Computed values

When Ru replacing Ni at the coincidence-site interface joining the (110) face of NiAl to the (110) face of body-centred cubic Ta (interfacial solute density of one atom per 0.70 nm², 2:3 surface cells in coincidence at 0°, tantalum layer strained by 0.1% and 0.1%) is calculated with r2SCAN (remark: not checked against measurements; an idealized interface, with no sites tried inside the Ta), the segregation energy from a substitutional site in bulk NiAl (negative if bound) (most stable site) is -0.17 eV.

When Mn on a Ni site at the Σ9 (221)[1-10] symmetric tilt grain boundary of CsCl-structured NiAl (solute at the most compressed Ni site of the GB, 1 atom per 0.74 nm²) is calculated with r2SCAN (remark: not checked against measurements), the segregation energy from a substitutional site in bulk NiAl (negative if bound) is -0.44 eV.

We ran r2SCAN on S substituting for Ni at the coincidence interface of NiAl(110) with N-terminated wurtzite AlN(000-1) (0.93 nm² of interface per solute atom, surface cell ratio 8:11, relative rotation 12.4°, residual AlN strain 3.7% / -2.7%) (remark: not checked against measurements; an idealized interface, with no sites tried inside the AlN; the solute relaxes over 1 Å off that site) and found that its segregation energy from a substitutional site in bulk NiAl (negative if bound) (most stable site) is -3.44 eV.